## Zn4SiGe3N8 (P1)
GGA-PBEsol results
volume per atom: 11.1 A^3/atom

## GeSi<sub>2</sub>O<sub>6</sub> (C222, no. 21)
rigid-ion Morse (force field) results
volume per atom: 14.9 A^3/atom